{"formula": "stannite-type Cu2ZnGeS4", "case": "Al_Ge", "xc": "HSE06", "(0/-) charge transition level above the VBM [eV]": 0.09, "(0/-) charge transition level below the CBM [eV]": 1.55}
{"formula": "orthorhombic V2O5", "sg": "Pmmn", "xc": "optB88-vdW", "ΔH_f [eV atom⁻¹]": -2.49, "experiment": "formation enthalpy -1551 kJ/mol (orthorhombic, 298 K)"}
{"formula": "Ca3Ni8Au", "sg": "R3m", "case": "197Au Mössbauer spectrum", "xc": "r2SCAN", "Mössbauer quadrupole splitting of gold [mm/s]": -0.04, "V_zz(Au) [×10²¹ V/m²]": -0.39, "gold electric field gradient (EFG) asymmetry parameter": 0.00}
{"formula": "La3NiPt2Sn3", "sg": "P-62m", "xc": "r2SCAN", "V_zz(Pt) [×10²¹ V/m²]": 38.3, "platinum electric field gradient (EFG) asymmetry parameter": 0.00}
{"formula": "ordered Sn0.875Ge0.125O2", "sg": "Immm", "case": "Al_Ge, at the defect's most favorable μ limit", "xc": "r²SCAN with HSE06 band edges", "remark": "further charges may be stable", "E_form (E_F at midgap) [eV]": 1.29}
{"formula": "Zr2Co3", "sg": "Cmce", "xc": "r²SCAN + SOC", "orbital magnetic moment of zirconium with spins along the b axis [μB]": -0.010}
{"formula": "Bi4In2S9", "sg": "P-3c1", "case": "positive charge carriers (holes)", "xc": "HSE06 + SOC", "maximum power factor divided by relaxation time at 600 K [×10¹⁰ W/(m K² s)]": 8.0, "maximum power factor divided by relaxation time at 900 K [×10¹⁰ W/(m K² s)]": 12}
{"formula": "YIr2Al10", "sg": "Cmcm", "xc": "r2SCAN", "V_zz(Ir) [×10²¹ V/m²]": 3.28, "iridium electric field gradient (EFG) asymmetry parameter": 0.87, "abs(C_Q) for Ir [MHz]": 64.8, "max. NQR freq. (Ir) [MHz]": 36.2}